Formula & Space group & Theory & Mean atomic volume [Å3/atom] \\
\hline
Sc4CoCu3 & Pmm2, no. 25 & MACE-MPA-0 (machine-learned potential) & 17.5 \\